HSE06 gives a Ta_W center in WAlO4 in Cmmm (1-in-4 replacement) (remark: doubtful: the cell's symmetry or starting geometry may have kept it from a lower structure) a substitutional energy of -3.01 eV.

HSE06 predicts that In3Al2Ga2P2As5 in Cm has a Hill shear modulus of 39.82 GPa, a Young's modulus E in the Hill approximation of 100.3 GPa, a mixing energy relative to In3Al4P2As5 and In3Ga4P2As5 in the Cm structure of -0.628 meV per atom, a Poisson's ratio ν_H in the Hill approximation of 0.260, a Vickers hardness (empirical model) of 6.013 GPa and a v_L (polycrystal) of 5.093 km/s.

MACE-MPA-0 (machine-learned potential) gives Ba4Ru3O10 in Cmce an E_form of -2.03 eV atom⁻¹.

r²SCAN predicts that HfCuAl2 in P4/mmm has a DOS within ~0.4 eV of E_F of 0.347 states/eV per atom.

PBEsol gives CaMgC3 in Pmn2_1 a bulk modulus K of 75 GPa.

TM predicts that a Li_Ge center in A15 Nb3Ge (12.5% Li-doped) (remark: doubtful: the average over energy may be far from the value at the Fermi level itself, and can even change the other way) has a DOS within ~0.4 eV of E_F of 1.117 states/eV per atom.

r²SCAN gives a Se_Ga center in wolframite-type GaTaO4 (1-in-4 replacement) a unit-cell parameter a of 4.674 Å, a lattice parameter b of 5.701 Å, a lattice constant c of 5.016 Å, an average of the 6 shortest interatomic distances from the doping site of 2.194 Å and an atomic volume change ΔΩ/Ω_0 of 5.032 %.

SOGGA predicts that a (10-10)-oriented surface of Ca2Pd6Ge3 in P-62m (18.9 Å thick layer) has a DOS within ~0.2 eV of E_F of 0.467 states/eV per atom.

HSE06+D3(BJ) gives a nanosheet of TaPdNiTe3 in P2_1/m (2-layer stack) a DOS within ~0.2 eV of E_F of 0.210 states/eV per atom.

r2SCAN+D3(BJ) gives the (110) surface of Sr2SnO4 in Cmce (5.2 Å film) a surface energy γ of 1.38 J/m^2.

HSE06 predicts that rock-salt PuP has a computed energy band gap of 0.00 eV. In experiments on PuP (Fm-3m), the band gap is 0 eV (a metal, no gap).

HSE06 gives SnGe5Si2 in Amm2 a computed widest band gap in the vicinity of the Fermi level of 0.268 eV and a computed highest occupied to lowest unoccupied eigenvalue gap of 0.268 eV.